Computed values

Calculations on LuPS in P21/m with r2SCAN yield a shear modulus μ of 61 GPa and a tensile modulus of 149 GPa.
Calculations on Be5Al3B4 in I-42m with PBE yield a shear modulus μ of 130 GPa and a tensile modulus of 299 GPa.
With PBE, we obtain for EuRe2B6 in Cmmm a shear modulus μ of 157 GPa and a tensile modulus of 384 GPa.
With r2SCAN+rVV10, we obtain for CsAlTe2 in C2/c a shear modulus μ of 6 GPa and a tensile modulus of 17 GPa.